WC run on LuAu2 (Cmmm), on the lattice of UAu2 finished: density of states within about 0.4 eV of the Fermi energy = 0.616 states/eV per atom
DFT-PBEsol run on HfZr5Se6 (P-62m) finished: lowest ω_opt(Γ) (< 0 if imaginary) = -29.54 1/cm
DFT-PBEsol run on β-copper(I) gallium oxide, -0.8% biaxial strain in the (010) plane finished: energy difference ΔE with respect to the unstrained lattice = 0.696 meV per atom, mean in-plane stress (negative in compression) = -1.034 GPa
AM05 run on Al₄Ni₂PtIr (No. 107), +1.5% uniaxial strain along [110] finished: density of states within about 0.2 eV of the Fermi energy = 0.460 states/eV per atom
DFT (r2SCAN) run on Al₃InAs₂P₂ (No. 156), -0.5% uniaxial strain along [11-20] finished: harmonic average of the effective mass of holes over crystal directions = 0.343 m₀, energy difference ΔE with respect to the unstrained lattice = 0.211 meV per atom, uniaxial stress σ (positive in tension) = -0.583 GPa
revTPSS run on CdPb₄S₄Te (No. 87) (remark: doubtful: it includes the strain energy of another functional's geometry) finished: formation enthalpy = -0.48 eV atom⁻¹
SCAN run on Sb₄GaN₄As (No. 119), on the lattice of In4GaN4As (remark: doubtful) finished: density of states within about 0.2 eV of the Fermi energy = 0.400 states/eV per atom
WC run on Sn₂Cd₂STe₃ (No. 123), on the lattice of Pb2Sn2STe3 finished: density of states within about 0.2 eV of the Fermi energy = 0.225 states/eV per atom
DFT (LDA) run on Ta₂LiNaO₆ (No. 146), R3 order with 23% unlike pairs (remark: doubtful: it includes the strain energy of another functional's geometry) finished: energy relative to the R3 ordering with 100% unlike pairs = 230.7 meV per atom
DFT-PBEsol run on AlSnMg₆ (No. 123), on the lattice of Mg6GaAl finished: density of states within about 0.2 eV of the Fermi energy = 0.413 states/eV per atom, Voigt–Reuss–Hill shear modulus = 26.76 GPa, modulus of elasticity (Hill average) = 69.32 GPa, elastic tensor component C11 = 92.14 GPa, elastic tensor component C12 = 37.73 GPa, elastic tensor component C13 = 38.24 GPa
DFT (r2SCAN) run on Ni₃PdSi₂ (No. 187), on the lattice of CoNi3Si2 finished: average nearest-neighbor distance ⟨d_NN⟩ = 2.275 Å, ⟨d_NN⟩ (Pd site, 11-fold coordination) = 2.457 Å
r2SCAN+SOC run on BaMgZn2 (R3m) finished: density of states within about 0.2 eV of the Fermi energy = 0.696 states/eV per atom, average Fermi velocity = 4.121 10⁵ m/s